Simulation summary

* hexagonal Ge₃Si (space group P-6m2): r2SCAN volume per atom 22.0 A^3/atom
* tetragonal Mo₂BaAs₂ (space group I4/mmm): MACE-MPA-0 (machine-learned potential) volume per atom 22.2 A^3/atom